Simulation summary

Calculations on Sc3InN4 (space group R-3m) (+1.5% uniaxial deformation along [1-100]) with CHGNet 0.3.0 (machine-learned potential) yield an energy relative to the unstrained cell of 1.457 meV/atom and a uniaxial stress, positive in tension of 2.651 GPa.
With DFT (PBE), we obtain for an isolated sheet of MoTe2 (+2.4% in-plane biaxial strain) an energy relative to the unstrained cell of 12.11 meV/atom and a mean in-plane stress, positive in tension of 2.242 N/m.
With PET-OMAD-S (machine-learned potential), we obtain for Pb2ZrTiO6 (space group I4mm) (+2% biaxial strain in the (001) plane) an energy relative to the unstrained cell of 7.324 meV/atom and a mean in-plane stress, positive in tension of 4.437 GPa.
Calculations on In2Ga2SSe3 (space group P3m1) (+0.5% uniaxial deformation along [1-100]) with PBE+D3(BJ) yield an energy relative to the unstrained cell of 0.137 meV/atom and a uniaxial stress, positive in tension of 0.334 GPa.